Calculated properties

According to EAM (force field), trigonal Ag-Ni-Al compound AgNi2Al (P3m1) ((10-10) plane strained biaxially by -2.4%) has an energy relative to the unstrained cell of 8.559 meV/atom and a mean in-plane stress, positive in tension of -4.104 GPa.